| Compound | Symmetry | Theory | Remark | Highest optical phonon frequency at Γ [cm-1] |
|---|---|---|---|---|
| VSe2O6 | P2_1/c | r2SCAN+U | without LO-TO splitting | 853 |
| Mg3V2O8 | R-3m | r2SCAN meta-GGA | without LO-TO splitting | 875 |
| IrCa7N6 | Ibam | r2SCAN meta-GGA | without LO-TO splitting | 699 |
| Tl2TeI6 | P2_1/c | r2SCAN+rVV10 | without LO-TO splitting | 152 |
| Nb3KO8 | Cmcm | r2SCAN meta-GGA | without LO-TO splitting | 993 |
| InBiK2Br6 | R3 | r2SCAN+rVV10 | without LO-TO splitting | 152 |
| ZrAg2Cs2Te4 | C222 | r2SCAN+rVV10 | without LO-TO splitting | 230 |
| AlLa3S6 | Cmc2_1 | r2SCAN+rVV10 | without LO-TO splitting | 448 |
| BiAsSe | Pnma | r2SCAN+rVV10 | without LO-TO splitting | 251 |
| Bi2S3 | R-3c | r2SCAN+rVV10 | without LO-TO splitting | 294 |
| Ca3Cu2O4F2 | I4/mmm | r2SCAN meta-GGA | has imaginary modes; without LO-TO splitting | 647 |
| NaCl-type HoN | - | r2SCAN meta-GGA | without LO-TO splitting | 172 |
| La2BaGe2S8 | Cc | r2SCAN+rVV10 | without LO-TO splitting | 414 |
| WMoS4 | Amm2 | r2SCAN+rVV10 | without LO-TO splitting | 458 |
| Mg7Sr6H26 | C2/m | r2SCAN meta-GGA | has imaginary modes; without LO-TO splitting | 1511 |
| Rb2TeSe4 | C2/m | r2SCAN+rVV10 | without LO-TO splitting | 256 |
| MnK2Te2 | Ibam | r2SCAN+rVV10 | without LO-TO splitting | 201 |
| CuC6H8O4·2H2O | P-1 | r2SCAN+rVV10 | without LO-TO splitting | 3152 |
| MoLa3O7 | Cmcm | r2SCAN+U | has imaginary modes; without LO-TO splitting | 731 |
| Pd3B | Pnma | r2SCAN meta-GGA | without LO-TO splitting | 542 |
| KLi3GeO4 | P-1 | r2SCAN meta-GGA | without LO-TO splitting | 774 |
| Zn2Ba2As2O | C2/m | r2SCAN meta-GGA | without LO-TO splitting | 390 |
| YCoB2 | Pnma | r2SCAN meta-GGA | without LO-TO splitting | 925 |
| NaMo2P3O12 | C2 | r2SCAN+U | without LO-TO splitting | 1203 |